With r2SCAN+rVV10, we obtain for the (110) surface of Zn3BeSe4 [I-42m] a surface energy per unit area of 0.59 J m-2.

With r2SCAN, we obtain for Zr6O2N(10-10) surface [#162] a surface energy per unit area of 1.74 J m-2.